Computed values

Q: What does harmonic transition-state theory on r2SCAN+rVV10//rev-vdW-DF2 give for the dissociation of adsorbed Si$_3$H$_8$ into adsorbed SiH$_3$SiH$_2$ and SiH$_3$ on the Ni/Si-terminated NiSi(111) surface bearing 8.6 CO per nm² (cell cross-section 1.16 nm^2) (remark: the same calculation in rev-vdW-DF2 missed its lab check on clean surfaces' barriers; the surface itself rearranges; the layer rearranges into a higher form than its reference, and a lower one may exist; the barrier may be too high, as the path starts above the reactants' lowest state)?
A: The lg(k$_{rev}$/s⁻¹) at 300 °C, site-normalised, unit coverages is -15.6.

Task: estimate the harmonic transition-state theory on optB88-vdW//rev-vdW-DF2 result for H$_2$(ad) → 2 H(ad) on the hfac-precovered Rh(211) surface, 2.2 hfac per nm² (1.78 nm² cell, hfac: hexafluoroacetylacetonate) (remark: the same calculation in rev-vdW-DF2 missed its lab check on clean surfaces' barriers; the layer rearranges into a lower form than its reference; the search may have missed a lower arrangement of the layer).
Answer: lg(k$_{rev}$/s⁻¹) at 300 °C, site-normalised, unit coverages 8.0

Q: What does harmonic transition-state theory on r2SCAN+rVV10//rev-vdW-DF2 give for the SiH$_2$I–I bond-breaking step SiH$_2$I$_2$* → SiH$_2$I* + I* on Si-terminated C54-TiSi$_2$(111) with 5.9 I nm⁻² preadsorbed (cell cross-section 1.36 nm^2) (remark: the same calculation in rev-vdW-DF2 missed its lab check on clean surfaces' barriers; the surface itself rearranges; the layer has a lower arrangement that the search missed)?
A: The lg(k$_{rev}$/s⁻¹) at 300 °C, site-normalised, unit coverages is 0.6.